Simulation summary

## NbMoS4 (space group P-6m2, hexagonal), substitutional arsenic on the sulfur site (As_S) (next to 3 Nb), 1 in every 16 substituted
DFT-r2SCAN results
electronic density of states near the Fermi level (within about 0.4 eV): 0.381 states/eV per atom